Formula  Symmetry  Method  Remark  ΔH_mix relative to K2ScSbTe4 (P2/m) and K2ScSbS4 (P2/m) [meV/atom]
K2ScSbTe2S2  P2/m  SevenNet-0+D3(BJ) (machine-learned potential)  doubtful: the cell and its end members may not have kept one structure  81.84